intermetallic CaLa₄Ga₅ in P4/mmm, no. 123 by DFT (r2SCAN) → electrons per atom (filled shells, La 5d) 2.2, band centre from the Fermi level (filled shells, La 5d) -2.00 eV, electrons per atom (filled shells, La 4f) 0.2, band centre from the Fermi level (filled shells, La 4f) -1.04 eV, electrons per atom (filled shells, Ga 4s) 1.3, band centre from the Fermi level (filled shells, Ga 4s) -5.91 eV
FrBiMnCl₆ (francium bismuth manganese chloride) in P312, no. 149 by r2SCAN+U+rVV10 → electrons per atom (filled shells, Bi 6s) 2.0, band centre from the valence band top (filled shells, Bi 6s) -8.96 eV, electrons per atom (filled shells, Bi 6p) 1.8, electrons per atom (filled shells, Mn 3d) 5.2, band centre from the valence band top (filled shells, Mn 3d) -2.50 eV, electrons per atom (filled shells, Cl 3p) 5.6
intermetallic CaY₄In₅ in P4/mmm, no. 123 by DFT (r2SCAN) → electrons per atom (filled shells, Y 4d) 2.1, band centre from the Fermi level (filled shells, Y 4d) -2.09 eV, electrons per atom (filled shells, In 5s) 1.2, band centre from the Fermi level (filled shells, In 5s) -5.83 eV, electrons per atom (filled shells, In 5p) 2.3, band centre from the Fermi level (filled shells, In 5p) -2.15 eV
LiTl₂LaBr₆ (lithium thallium lanthanum bromide) in P2₁/c, no. 14 by r2SCAN+rVV10 → electrons per atom (filled shells, Tl 6s) 2.0, band centre from the valence band top (filled shells, Tl 6s) -3.15 eV, electrons per atom (filled shells, Tl 6p) 0.8, electrons per atom (filled shells, La 5d) 1.6, electrons per atom (filled shells, La 4f) 0.2, band centre from the valence band top (filled shells, La 4f) -1.08 eV
Cs₂RbTiBr₆ (cesium rubidium titanium bromide) in Pmmn, no. 59 by r2SCAN+U+rVV10 → electrons per atom (filled shells, Br 4p) 5.6, band centre from the valence band top (filled shells, Br 4p) -2.28 eV
KSr₂Cd₂Sb₃ (potassium strontium cadmium antimonide) in Pnma, no. 62 by r2SCAN+rVV10 → electrons per atom (filled shells, Sb 5p) 4.7, band centre from the valence band top (filled shells, Sb 5p) -1.86 eV
CrSeS in P6̄m2, no. 187 by r2SCAN+rVV10 → electrons per atom (filled shells, Cr 3d) 5.0, band centre from the valence band top (filled shells, Cr 3d) -2.38 eV, electrons per atom (filled shells, Se 4p) 4.3, band centre from the valence band top (filled shells, Se 4p) -2.95 eV, electrons per atom (filled shells, S 3p) 4.4, band centre from the valence band top (filled shells, S 3p) -3.42 eV
ScNiZn in Pnma by DFT (r2SCAN) → electrons per atom (filled shells, Sc 3d) 2.0, band centre from the Fermi level (filled shells, Sc 3d) -2.06 eV, electrons per atom (filled shells, Ni 3d) 9.0, band centre from the Fermi level (filled shells, Ni 3d) -2.00 eV, electrons per atom (filled shells, Zn 3d) 9.9, band centre from the Fermi level (filled shells, Zn 3d) -7.33 eV